1. PdClF (space group Pmn21), start: r²SCAN: DFT (r²SCAN) band gap of the r2SCAN run from which G0W0 starts 0.77 eV
2. SmRu2SiP (space group I4mm): GGA-PBE volume 17 Å³/atom
3. GdRu2Si2 (space group I4/mmm): r²SCAN+rVV10 volume 17 Å³/atom
4. LiInF4 (space group I41/a): r2SCAN meta-GGA density 5.01 g/cm³, energy above competing phases -26 meV/atom, cohesive energy 4.20 eV/atom
5. SrRu2P2 (space group I4/mmm): GGA-PBE magnetic moment 0.0 μB/atom
6. Cs2CoPdF6 (space group I4/mmm): r²SCAN+rVV10 largest atomic moment 2.48 μB, magnetisation 0.08 T, lead of parallel spins over the best other order -195 meV per magnetic atom
7. Ru2AlSi (space group Fm-3m): GGA-PBE shear modulus 110 GPa, Young's modulus 285 GPa
8. Zr(OH)4 (space group Cmmm): r²SCAN+D4 volume 8 Å³/atom